Calculated properties

C3NbTaTi (110) surface (I4mm), 4.4 Å thick layer
functional: PBE
work function φ: 3.4 eV

Ti3CoPd2Ge3 (Amm2), (010) surface, 5.7 Å film
functional: WC
work function φ: 3.8 eV

Ag (Fm-3m), (001) surface, 12.2 Å film
functional: PBEsol
work function φ: 4.4 eV
experimental value: work function 4.64 eV (fcc, single crystal, (001) face)

Ga2AlNAs2 (I-4m2), (100) surface, 5.6 Å film
functional: LDA
work function φ: 4.9 eV

MoNTi (110) surface (Imma), 5.9 Å thick layer
functional: PBEsol
work function φ: 3.5 eV

hexagonal close-packed Pb (10-10) surface, 9.0 Å thick layer
functional: r2SCAN
work function φ: 3.8 eV
experimental value: Pb (Fm-3m): work function 4 eV (value at 0 K)

Bi2Te3-type In2Te3 (R-3m), 2D sheet, 2 monolayers
functional: PBE
work function φ: 5.1 eV

AlMg (001) surface (Fd-3m), 4.2 Å thick layer
functional: AM05
work function φ: 3.6 eV

rammelsbergite (NiAs2) (Pnnm), (001) surface, 8.8 Å film
functional: PBE
work function φ: 4.8 eV

AuPd (11-20) surface (R-3m), 4.2 Å thick layer
functional: PBE
work function φ: 5.0 eV

rutile O2V (100) surface, 11.5 Å thick layer
functional: PBE
work function φ: 5.8 eV
experimental value: O2V (P21/c): work function 4.81 eV

NbS4W, 2D sheet
functional: r2SCAN
work function φ: 6.0 eV

InN, (110) thin film, t ≈ 8 Å, outermost In atoms replaced with Al
functional: RPBE
work function φ: 4.8 eV

In, (111) thin film, t ≈ 10 Å, outermost In atoms replaced with Mg
functional: PBE
work function φ: 4.0 eV

MoSi6W2 (001) surface (Immm), 14.5 Å thick layer
functional: PBE
work function φ: 4.9 eV

O2W, phosphorus-on-oxygen substitution (PO) in a sheet, doped with 4.17% phosphorus
functional: r2SCAN
remark: doubtful
work function φ: 6.7 eV

SSeTi, antimony-on-sulfur substitution (SbS) in a sheet, 1 out of 12
functional: PBEsol
remark: doubtful
work function φ: 5.5 eV

3R-CaSi2 (R-3m), (10-11) surface, 16.1 Å film
functional: LDA
work function φ: 4.1 eV

Cs (110) surface (Fm-3m), 13.4 Å thick layer
functional: PBE+D3(BJ)
work function φ: 2.0 eV
experimental value: Cs (bcc, Im-3m): work function 2.18 eV (single crystal, (110) face)

Ga2CO (P3m1), (11-20) surface, 5.0 Å film
functional: BLYP
work function φ: 4.6 eV

Pd2Si2Th, (100) thin film, t ≈ 10 Å, outermost Pd atoms replaced with Ni
functional: LDA
work function φ: 4.2 eV

HfSe4Sn (P2/m), 2D sheet, 2 monolayers
functional: LDA
work function φ: 6.0 eV

fcc Rh (311) surface, 6.8 Å thick layer
functional: BLYP
work function φ: 4.3 eV
experimental value: Rh (fcc, Fm-3m): work function 4.8 eV (photoelectric)

TiTaSi4 (Amm2), (010) surface, 3.5 Å film
functional: PBEsol
work function φ: 4.7 eV